First-principles data

With r²SCAN, we obtain for a phosphorus vacancy paired with a hydrogen interstitial defect in 3C-GaP (charge -1, Cs symmetry, local vibrational mode: the 3rd highest of 3, a bend or wag of H across its bond to Ga) (remark: less sure, as it changed much with one k-point) a share of the mode's kinetic energy (on the defect's H) of 0.92, a share of the mode's kinetic energy (on a Ga 1.60 Å from the defect's H) of 0.03 and an angle of the motion from a ⟨111⟩ direction (for the defect's H) of 27 degrees.